| Crystal | System | Theory | Remark | Core-level Ir 4f7/2 binding energy (from the Fermi level, calibrated to one measured line) [eV] | Core-level Ir 4f7/2 binding-energy shift (relative to the substrate's own line) [eV] |
|---|---|---|---|---|---|
| Ir(111) (clean surface) | surface Ir atom (bonded to 9 Ir, and to Cl of the adsorbate; 0.1 Å above the adsorbate-free surface's top heavy atom; one of 2 alike) beside intact adsorbed NbCl5, adsorption density 0.98 nm⁻² | PBEsol ΔSCF on r2SCAN+rVV10 geometries | its lab check passed, but had no case like this | 60.64 | -0.17 |